DFT results

Q: What does PET-OMAD-S (machine-learned potential) give for cubic CaLi₃ (space group Pm3̄m) (remark: doubtful: the cell and its end members may not have kept one structure)?
A: The mixing energy relative to Ca and Li in the Fm3̄m structure is 56.90 meV/atom.